{"formula": "lanthanum copper aluminum oxide La4CuAlO8", "sg": "C2/m", "case": "biaxially strained by +2.4% in the (010) plane", "xc": "WC", "calculated electronic band gap [eV]": 0.6}
{"formula": "tungsten oxide WO3", "sg": "Pbca", "xc": "HSE06@PBE", "calculated electronic band gap [eV]": 3.0, "lab value": "WO3 (monoclinic, P21/c): band gap 2.8 eV"}